Computed values

r2SCAN predicts that Cu3Pb3Se5Te (P3m1) (at the lattice parameters of Sn3Pb3Se5Te) has a mean nearest-neighbour distance of 2.810 Å and an avg. NN distance at the Cu site (6 neighbors) of 2.811 Å.

r2SCAN gives Ag8Ga (I4/mmm) (at the lattice parameters of Ag8Pb) a mean nearest-neighbour distance of 2.953 Å and an avg. NN distance at the Ga site (12 neighbors) of 2.956 Å.

r2SCAN gives Bi2RuScO6 (P4/mmm) (at the lattice parameters of Bi2RuFeO6) a mean nearest-neighbour distance of 2.105 Å and an avg. NN distance at the Sc site (6 neighbors) of 1.995 Å.

PBEsol predicts that HfCrNb2C4 (C2/m) (at the lattice parameters of TiCrNb2C4) has a mean nearest-neighbour distance of 2.120 Å and an avg. NN distance at the Hf site (6 neighbors) of 2.194 Å.

PBEsol gives Pd4Sn2BiSb (I-4m2) (on the lattice of Au4Sn2BiSb) a mean nearest-neighbour distance of 2.767 Å and an avg. NN distance at the Pd site (6 neighbors) of 2.853 Å.

r2SCAN gives PbZn5Se6 (P3m1) (at the lattice parameters of PbZn5S6) a mean nearest-neighbour distance of 2.380 Å and a mean first-shell distance at the Se site of 2.349 Å.

r2SCAN predicts that Ge13C (Imm2) (on the lattice of Si13C) has a mean nearest-neighbour distance of 2.234 Å and a mean first-shell distance at the Ge site of 2.312 Å.

r2SCAN gives Cs2PtF6 (P-3m1) (applied [1-100]–[11-20] shear of +2.25%) a mean nearest-neighbour distance of 2.215 Å, a d_min(Pt–first shell) of 1.959 Å and a longest Pt bond length in the first coordination shell of 1.960 Å.

HSE06 gives KRuO3 (P2_1/c) (+1% biaxial strain parallel to (001), zero out-of-plane strain) a mean nearest-neighbour distance of 1.957 Å, a d_min(O–first shell) of 1.712 Å and a longest O bond length in the first coordination shell of 2.039 Å.

r2SCAN gives Mn2SnGe (I4mm) (+3% biaxial strain in the (001) plane, other dimensions held) a mean nearest-neighbour distance of 2.547 Å, a d_min(Mn–first shell) of 2.491 Å and a longest Mn bond length in the first coordination shell of 2.962 Å.

r2SCAN predicts that Ga3Al4N3As4 (Imm2) (applied [010]–[001] shear of +4.5%) has a mean nearest-neighbour distance of 2.155 Å, a d_min(Al–first shell) of 2.008 Å and a longest Al bond length in the first coordination shell of 2.403 Å.

r2SCAN predicts that RuPt (P4/mmm) (+1.12% shear strain between [001] and [100]) has a mean nearest-neighbour distance of 2.714 Å, a d_min(Pt–first shell) of 2.714 Å and a longest Pt bond length in the first coordination shell of 2.750 Å.

r2SCAN predicts that Pb6GeSi5 (P3m1) (at the lattice parameters of Sn6GeSi5) has a mean nearest-neighbour distance of 2.525 Å and an avg. NN distance at the Pb site (4 neighbors) of 2.707 Å.

r2SCAN+rVV10 gives r-BN (R3m) (+3% shear strain between [1-100] and [11-20]) a mean nearest-neighbour distance of 1.433 Å, a d_min(B–first shell) of 1.433 Å and a longest B bond length in the first coordination shell of 1.455 Å.

PBEsol predicts that Zn3PrBi2 (P-3m1) (+3.6% biaxial strain parallel to (0001), zero out-of-plane strain) has a mean nearest-neighbour distance of 3.031 Å, a d_min(Zn–first shell) of 2.939 Å and a longest Zn bond length in the first coordination shell of 3.490 Å.

PBEsol predicts that YCuO3 (Pm-3m) (at the lattice parameters of LaCuO3) has a mean nearest-neighbour distance of 2.069 Å and an avg. NN distance at the Y site (12 neighbors) of 2.702 Å.

r2SCAN predicts that ScNi3Ga2 (P6_3/mmc) (-3% [0001] uniaxial strain, lateral dimensions fixed) has a mean nearest-neighbour distance of 2.456 Å, a d_min(Sc–first shell) of 2.686 Å and a longest Sc bond length in the first coordination shell of 2.932 Å.

r2SCAN gives WTi (Cmm2) (at the lattice parameters of WMo) a mean nearest-neighbour distance of 2.710 Å and an avg. NN distance at the Ti site (8 neighbors) of 2.752 Å.

HSE06 predicts that NaFeAlH6 (P312) (+1.5% biaxial strain in the (0001) plane, other dimensions held) has a mean nearest-neighbour distance of 1.695 Å, a d_min(Fe–first shell) of 1.604 Å and a longest Fe bond length in the first coordination shell of 1.604 Å.

HSE06+D3 gives C20H18 (C2) (+3.6% biaxial strain parallel to (001), zero out-of-plane strain) a mean nearest-neighbour distance of 1.117 Å, a d_min(C–first shell) of 1.083 Å and a longest C bond length in the first coordination shell of 1.508 Å.

r2SCAN predicts that In3Ga5As7Sb (Pm) (at the lattice parameters of In3Ga5P7Sb) has a mean nearest-neighbour distance of 2.436 Å and an avg. NN distance at the As site (4 neighbors) of 2.453 Å.

r2SCAN+D3(BJ) gives RuI3 (P63/mcm) (+1.5% shear strain between [0001] and [1-100]) a mean nearest-neighbour distance of 2.685 Å, a d_min(Ru–first shell) of 2.685 Å and a longest Ru bond length in the first coordination shell of 2.687 Å.

r2SCAN gives HfPdNiGa (F-43m) (at the lattice parameters of TiPdNiGa) a mean nearest-neighbour distance of 2.616 Å and an avg. NN distance at the Hf site (8 neighbors) of 2.616 Å.

r2SCAN predicts that LiCa5Hg5Sn (Imm2) (at the lattice parameters of LiCa5Zn5Sn) has a mean nearest-neighbour distance of 3.005 Å and a mean first-shell distance at the Hg site of 3.213 Å.